Computed values

| crystal | space group | method | nearest-neighbour Rh–Si distance [Å] | nearest-neighbour Mg–Rh distance [Å] | nearest-neighbour Ca–Si distance [Å] |
|---|---|---|---|---|---|
| Ca₂MgRh₅Si₂ | P4/mbm | r2SCAN | 2.34 | 2.79 | 2.83 |